Task: estimate the VASP (PBE+U) result for Pd(100)|MgO|MgO|NiO at +1.5% strain.
Answer: workfunction 4.05 eV, ordering energy 62.2 meV, film force per unit width -11.7 N/m and interface separation work (W_sep) 0.781 J m⁻²

Task: estimate the VASP (PBE+U) result for the Au(100)/MgO/NiO/MgO heterostructure under 2% compressive strain.
Answer: workfunction 3.62 eV, ordering energy 63.7 meV and interface separation work (W_sep) 0.338 J m⁻²